Simulation summary

When In3Mg (#221) is calculated with r²SCAN, the states at the Fermi level is 0.32 per eV per atom.
We ran r2SCAN+rVV10 on Bi2MgTe4 (#166) and found that its bulk modulus is 31 GPa.
When Cd2F6LiNa (#146) is calculated with r²SCAN, the energy above hull is 45 meV/atom, the cohesive energy is 3.68 eV/atom and the density is 4.72 g/cm³.
We ran r²SCAN on Ge2SeY3 (#71) and found that its resistivity times mean free path along worst axis is 33.7 ×10⁻¹⁶ Ω m².
We ran r²SCAN on Ta2WGe6 (C222) and found that its colour CIELAB (L*) is 80, its colour CIELAB (a*) is -1, its colour CIELAB (b*) is 1 and its colour CIELAB (C*) is 2.
We ran r2SCAN+rVV10 shifted to the HSE06 gap on Br5CuRb2 (#107) and found that its refractive index at long wavelengths is 3.07, its electronic permittivity is 9.43, its refractive index at 589 nm is 1.07, its birefringence at long wavelengths is 1.242, its birefringence at 589 nm is 0.537 and its onset of direct absorption at 1 per μm is 1.00 eV.
We ran r²SCAN on Ba2Ga3PdSn4 (#115) and found that its permittivity at 633 nm (ε1) is -1.4 and its permittivity at 633 nm (ε2) is 19.
When Ag3La2 (#139) is calculated with r²SCAN, the electrons per atom (filled shells, La 5d) is 2.3, the band centre from the Fermi level (filled shells, La 5d) is -1.85 eV, the electrons per atom (filled shells, La 4f) is 0.1, the band centre from the Fermi level (filled shells, La 4f) is -1.84 eV, the electrons per atom (filled shells, Ag 4d) is 9.7 and the band centre from the Fermi level (filled shells, Ag 4d) is -5.04 eV.